CF adsorbed on hydroxylated monoclinic HfO2(-111), with 2.3 terminal OH and 2.3 bridging OH per nm² (coverage 0.76 per nm², reacted: split into CO (with O from the surface, on Hf) and F (on Hf), 1 C-F bond opened) was studied in r²SCAN+rVV10 (remark: not checked against measurements; other products may be lower), where its energy of reactive adsorption from the gas phase, negative for exothermic adsorption equals -3.94 eV.

A surface O atom (bonded to Si, and to Mo of the adsorbate; 0.3 Å below the adsorbate-free surface's top heavy atom) beside the adsorbed product of the step O-Mo(NtBu)2(NMe2)* → O-MoH(NtBu)2* + MeN=CH2 (earlier: Mo(NtBu)2(NMe2)2 binds at O-H and loses NMe2 as HNMe2) on α-cristobalite SiO<sub>2</sub>(101) surface with 4.9 single silanol groups per nm² (coverage 0.61 per nm²) was studied in HSE06 ΔSCF on r²SCAN+rVV10 geometries (remark: its lab check passed, but had no case like this; the product may have lower forms), where its O 1s core-level binding energy (CLBE, from the surface's pre-adsorption vacuum level, aligned to one measured peak) equals 536.52 eV and its O 1s chemical shift referenced to the substrate's own O 1s line equals -1.43 eV.

Within r²SCAN, S at the coincidence interface of Mo(110) with β-Si3N4(0001) (one solute atom per 1.05 nm², matched at 15:2 surface cells, rotated by 19.5°, Si3N4 strained by 3.6% and 1.5%) (remark: not checked against measurements; an idealized interface, with no sites tried inside the Si3N4) is found to have an energy change on moving the solute from a substitutional site in bulk Mo to the most stable segregation site of -2.59 eV.

gaseous SbH2(vinyl) (name: dihydrido(vinyl)antimony) was studied in ωB97X-D3(BJ), where its Sb Hirshfeld charge equals 0.22 e, its Hirshfeld atomic charge of each terminal H bound to the Sb centre equals -0.06 e and its vinyl group Hirshfeld charge equals -0.11 e.